Computed values

Cd3In2O6 (space group R3m), Mg substituting for In (5-fold site), 1 in 6 by HSE06 -> computed widest gap near the Fermi level 1.160 eV, computed gap between filled and empty levels 0.000 eV, net spin moment of the cell 1 μB, largest spin moment on one atom 0.182 μB
CoNi3Ag2Al6 (space group I4mm) by r2SCAN -> formation energy -0.4 eV per atom
Bi8Mg4Ca3Ba (space group I4mm) by PBEsol -> volume 30 Å³ per atom
Li5ReN4 (space group Pmmn), (010) surface, 13.4 Å film by MS-PBEl -> electron affinity 1.2 eV
La4CoSnBi (space group P21/m) by HSE06 -> density of states within about 0.4 eV of the Fermi level 0.437 states/eV per atom
AuFeLa3 (space group C2/m), (010) face, 7.7 Å thin film by PBEsol -> surface energy 0.8 J/m²
ZnCd2SSe2 (space group P3m1) by PBEsol -> volume 25 Å³ per atom
LaScSn6 (space group P4/mmm), neutral La vacancy, 32-atom cell by r2SCAN+D3(BJ)+SOC -> density of states within about 0.4 eV of the Fermi level 0.488 states/eV per atom
TaNbRu6 (space group I4/mmm), Pb substituting for Ta, 1 in 4 by HSE06 -> density of states within about 0.4 eV of the Fermi level 0.845 states/eV per atom
W4Ta (space group I4/m) by HSE06 -> density of states within about 0.4 eV of the Fermi level 0.306 states/eV per atom
Yb3Si5 (space group P31m), Ge atom occupying a Si lattice site (3-fold site), 1 in every 15 substituted by PBEsol (remark: doubtful) -> density of states within about 0.4 eV of the Fermi level 3.125 states/eV per atom
InCa3N3 (space group Cmcm), (001) face, 7.5 Å thin film by vdW-DF-C09 -> electron affinity 2.8 eV